Calculated properties

compound	space group	system	functional	remark	result
a-InGaZnO4 (low density, 4.75 g/cc)	-	O atom (of a hydroxyl; neighbours Zn at 1.98 Å (which has 4 O), Zn at 2.10 Å (3 O), In at 2.54 Å (6 O); H at 0.966 Å; 0.97 Å from the defect) at interstitial H (charge -1; as a hydroxyl; nearest metals Zn at 2.6 Å, Zn at 2.7 Å, In at 3.0 Å, Ga at 3.5 Å and In at 3.8 Å)	r²SCAN	such values missed their lab check; a learned potential made the glass; the structure isn't a minimum in HSE06; metals trap two of the electrons, and in HSE06 such forms are almost never as stable as charge +1; includes a lasting rearrangement of the glass	quadrupole coupling C_Q of ¹⁷O -6.48 MHz; field-gradient asymmetry η 0.29
MoBr3* → MoBr2* + Br* on the Si-terminated Mo5Si3(110) surface	-	-	rev-vdW-DF2	-	Mo-Br distance in the transition state (breaking bond) 4.01 Å; magnitude of the transition state's imaginary frequency (rigid slab) 31 cm-1; net Bader charge on the adsorbate in the transition state -1.11 e; zero-point correction to the forward barrier 0.00 eV
Tm-doped tetragonal (P42/nmc) ZrO2 with Tm on 6.25% of cation sites and compensating vacancies on 1.56% of O sites	-	zero pressure, one Zr30Tm2O63 SQS	PBEsol	the same calculation in r2SCAN+rVV10 missed its lab check	energy relative to the polar Pca21 phase -1.0 meV per formula unit
fluorinated monoclinic HfO2 ((-111) face) with 18.3 F per nm², after substitution of 2 F for O at 4.6 per nm²	-	one impact of a neutral 25 eV Ar atom, normal incidence, impact parameters 0.85 Å to F (2.1 Å deep) and 1.61 Å to Hf (2.9 Å deep), slab at 0 K, depth measured from the topmost host atom, positive inward	r²SCAN molecular dynamics	the total energy wasn't well conserved; one trajectory, not a mean	gain in potential energy (at 1.2 fs) -0.03 eV; gain in potential energy (at 7.1 fs) -0.04 eV; gain in potential energy (at 13 fs) -0.03 eV; gain in potential energy (at 18.9 fs) 0.16 eV; gain in potential energy (at 24.8 fs) 1.20 eV; gain in potential energy (at 30.9 fs) 5.16 eV
selenium-substituted monoclinic HfO2, space group P21/c, with Se on 3.12% of anion sites	-	σ = 0, Hf32O62Se2 supercell	HSE06	not checked against measurements	computed band gap (counting any defect levels) 4.04 eV
a-In-Zn-O (cation ratio In:Zn = 1:2)	-	O atom (neighbours In at 2.08 Å (which has 5 O), In at 2.15 Å (6 O), In at 2.16 Å (6 O); 2.51 Å from the defect) at interstitial H (charge -1; as H on metal; nearest metals In at 1.9 Å, Zn at 2.0 Å, In at 2.2 Å, In at 3.2 Å and In at 3.2 Å)	r²SCAN ΔSCF	not checked against measurements; a learned potential made the glass; usually not the lowest form at this charge; without the cell's charged background, about 0.2 eV higher per unit of positive charge	core-level O 1s binding-energy shift (relative to its element's mean in the defect-free film) -1.07 eV
reaction Ti(CH3)2Cp2(g) + 2/3 Si3H8(g) → TiSi2(s) + 2 CpH(g) + 1/2 C2H4(g) + 5/3 H2(g) + CH4(g)	-	-	optB88-vdW//rev-vdW-DF2	this method missed its lab check, putting depositions too far uphill	electronic reaction energy 0.01 eV; reaction free energy with each gas at 1 bar (200 °C) -2.10 eV; reaction free energy with each gas at 1 bar (300 °C) -2.53 eV; reaction free energy with each gas at 1 bar (400 °C) -2.95 eV
La2O3(0001) (hexagonal, hydroxylated, 10.0 OH/nm²)	-	surface O atom (bonded to 2 La, and to Ta of the adsorbate; level with the adsorbate-free surface's top heavy atom) beside the adsorbed product of the step O-Ta(NMe2)4* + H2O → O-Ta(NMe2)3(OH)* + HNMe2 (earlier: Ta(NMe2)5 binds at O-H and loses NMe2 as HNMe2), surface concentration Γ = 0.83 nm⁻²	r²SCAN ΔSCF on r²SCAN+rVV10 geometries	its lab check passed, but had no case like this; one of several forms of this termination; the surface is metastable, as it has a lower form; the substrate's O line converged slowly; the product may have lower forms	initial-state part of the O 1s shift (relative to the substrate's own line) 0.54 eV
hafnon (HfSiO4)	-	La_Hf–Ti_Hf complex, charge +1, spin 1, about C1 symmetry, nucleus: O with 1 Si at 1.64 Å and 1 Hf at 2.07 Å, with the most spin	HSE06	-	principal ¹⁷O hyperfine value (smallest in size) 19.2 MHz; principal ¹⁷O hyperfine value (middle in size) 19.8 MHz; principal ¹⁷O hyperfine value (largest in size) -128 MHz; core-polarization part of the isotropic ¹⁷O hyperfine coupling 41.6 MHz
otherwise clean AlN(10-10)	-	reaction Al(CH3)3(g) + NH2* → NH(Al(CH3)2)* + CH4(g) (exchange with a surface group; the two bonds swap partners) at a surface Al atom, a neighbouring N bears H, 1.23 nm² cell	ωB97M-V//r²SCAN+rVV10	not checked against measurements	activation barrier (from the adsorbed state) 1.89 eV; transition-state energy (relative to the separated reactants) -0.47 eV; reverse barrier (from the adsorbed products) 2.51 eV
AlSb	F-43m	Pd_Al	r²SCAN+rVV10 with HSE06 band edges	spin-orbit coupling matters here, and is left out; less sure for a partly filled d or f shell	transition level above valence band (0/-1) 0.78 eV; transition level below conduction band (0/-1) 0.97 eV; transition level above valence band (-1/-2) 1.24 eV; transition level below conduction band (-1/-2) 0.52 eV
reaction Al(CH3)3* → Al(CH3)2* + CH3* on Al/Sc-terminated Al3Sc(111) precovered with 2.5 (MeCp) per nm²	-	surface cell area 2.03 nm²	RPBE//rev-vdW-DF2	the surface itself rearranges; the layer rearranges into a higher form than its reference, and a lower one may exist; may include a further rebuilding of the surface; it binds differently on the clean surface; the clean surface's cell may differ in width	energy of the transition state less that on the clean surface, both relative to the gas 1.43 eV
the product complex of the gas-phase reaction Mo(MeCp)(CO)2(NO) + SiH(OSiH3)3 → MoH(CO)2(NO) + Si(OSiH3)3(cyclo[C(CH3)CHCHCHCH])	-	singlet; second reactant: a molecular model of a hydride; surface modeled: silica	ωB97X-D3(BJ)	-	Si-C distance (bond that the reaction forms) 1.88 Å; Si-C Mayer bond order (bond that the reaction forms) 0.96
4H-SiC	P63mc	P on C's site next to vanadium (V, which isn't a vacancy) on Si's site, 4H polytype, charge 0, spin 1, on the quasi-cubic site of C and the quasi-cubic site of Si, about C3v symmetry, nucleus: Si with 3 C at 1.86 to 1.88 Å and 1 P at 2.15 Å, 3.72 Å from the atom with the most spin, mean of 3 alike	HSE06	the isotropic part lacks core polarization	isotropic ²⁹Si hyperfine coupling a -9.19 MHz; axial ²⁹Si hyperfine coupling b (A∥ = a + 2b) -0.97 MHz
Si(100)-(2×1):H with one H bonded to each Si of every dimer	-	band of the skeletal bend at Mo bonded to three N and Si (mixed with the skeletal bend at C bonded to three C and N; the higher in wavenumber of 2 such; 2 modes per cell) at the reacting site after the step Si-H* + Mo(NtBu)2(NMe2)2 → Si-Mo(NtBu)2(NMe2)* + HNMe2, cell area 1.2 nm²	rev-vdW-DF2	not checked against measurements; the product may have lower forms	infrared intensity (per cell, field normal to the surface) 0.3 km/mol
rhombohedral perovskite LaAlO3	-	N_O–V_La complex, lowest-energy structure taken separately for each charge	HSE06	rough, as the host's stress is far from linear; the supercell may bias an open shell's anisotropy; not checked against measurements	lowest principal value of the elastic dipole (positive if it expands the crystal) (charge +1, Fermi level at the valence band top) -3.4 eV; middle principal value of the elastic dipole (positive if it expands the crystal) (charge +1, Fermi level at the valence band top) 5.9 eV; highest principal value of the elastic dipole (positive if it expands the crystal) (charge +1, Fermi level at the valence band top) 9.3 eV
surface step SiH3CH3* → CH3* + SiH3* on Si-terminated tetragonal MoSi2(112) with a preadsorbed Si coverage of 16.9 nm⁻²	-	surface cell area 1.24 nm²	rev-vdW-DF2	this method missed its lab check on clean surfaces' barriers; the surface itself rearranges; the layer rearranges into a lower form than its reference; the layer has a lower arrangement that the search missed; counts from the reactant's rearranged layer; the top may be too high, as its layer is in a higher form than the reactant's	activation barrier from the adsorbed reactant 1.46 eV
β-Si3N4(0001) with 6.0 NH2 and 6.0 NH per nm²	-	etch step (*N)ZrF3 + HF(g) → *NH + ZrF4(g) (HF breaking the last Zr-N back bond; once the site has reacted with 2 HF; Zr in place of the reacting Si atom; the site also has a dative bond to *NH2), 1.50 nm² cell	HSE06-D3(BJ)//r²SCAN+rVV10	not checked against measurements	adsorption energy before reaction (negative if bound) -0.84 eV
amorphous In-Zn oxide (In:Zn = 1:1)	-	In atom (bonded to 6 O; 2.92 Å from the defect) at interstitial H (charge +1; as a hydroxyl; nearest metals Zn at 2.2 Å, In at 2.6 Å, In at 2.7 Å, In at 2.7 Å and In at 2.9 Å)	r²SCAN	not checked against measurements; a learned potential made the glass; without the cell's charged background, about 0.2 eV higher per unit of positive charge; with the core hole its sign may differ	initial-state In 1s binding-energy shift (relative to its element's mean in the defect-free film) -0.07 eV; initial-state In 1s binding-energy shift (relative to the same atom without the defect) 0.04 eV
Pd diffusion along the coincidence interface of Cu(111) with Ru(0001)	-	matched at 13:12 surface cells, rotated by 16.1°, Ru strained by -2.7% and -2.7%	RPBE	the same calculation in r2SCAN missed its lab check; an idealized interface	segregation energy from its most stable site in bulk Cu (negative if bound) -0.02 eV
Zn2SnO4 (P4122) with 12.5% of the Sn sites occupied by W (1.5×10²¹ cm⁻³)	-	without spin-orbit coupling, periodic arrangement of neutral dopant atoms, undoped bulk r2SCAN cell dimensions	TASK on r²SCAN geometries	not checked against measurements; one dopant per cell can't show mixed charge states	number of free carriers per dopant in the host's bands 0.00
gaseous GaMe2(NMe2)	-	name: (dimethylamido)dimethylgallium	G0W0@ωB97X-D3(BJ)//ωB97X-D3(BJ)	-	binding energy of occupied level 1 (counted from the highest, with levels of like energy grouped) 8.2 eV
product complex of the gas-phase abstraction Ti(N(CH3)2)2Cl2 + SiH3 → Ti(N(CH3)2)2Cl + SiH3Cl	-	spin multiplicity 2	ωB97X-D3(BJ)	-	Ti-Cl distance (bond that the reaction breaks) 2.54 Å; Ti-Cl Mayer bond order (bond that the reaction breaks) 0.35; Si-Cl distance (bond that the reaction forms) 2.12 Å; Si-Cl Mayer bond order (bond that the reaction forms) 0.91
gaseous TiOI	-	name: iodooxotitanium	binary-encounter-Bethe (BEB) theory on G0W0 levels//ωB97X-D3(BJ)	not checked against measurements	total electron-impact ionization cross section at 10 eV 0.192 Å²; total electron-impact ionization cross section at 12 eV 1.32 Å²; total electron-impact ionization cross section at 15 eV 3.38 Å²; total electron-impact ionization cross section at 20 eV 5.97 Å²; total electron-impact ionization cross section at 30 eV 9.00 Å²; total electron-impact ionization cross section at 50 eV 10.9 Å²